DFT results

* (001)-oriented Zn2As3I surface [C2/c, #15], 7.7 Å thick: DFT (PBE) surface energy γ 0.6 J/m2
* CdIrTh [P-62m, #189]: TPSS (remark: doubtful: it includes the strain energy of another functional's geometry) enthalpy of formation -0.6 eV/atom
* (110)-oriented Ru2TaTi surface [P4/mmm, #123], 4.3 Å thick: DFT-LDA (remark: doubtful) electronic DOS in a window of about ±0.2 eV centered on the Fermi energy 0.809 states/eV per atom
* H2FeO2 [P-3m1], sheet, 1 layer: rev-vdW-DF2 electron work function 2.0 eV